Computed values

| Formula | System | Functional | Forming H–H bond length [Å] | Mayer bond index of the incipient H–H bond |
|---|---|---|---|---|
| transition state of the gas-phase protolysis SiH(N(CH3)2)3 + HCOOH → Si(N(CH3)2)3(OCHO) + H2 | singlet path | ωB97X-D3(BJ) | 1.13 | 0.32 |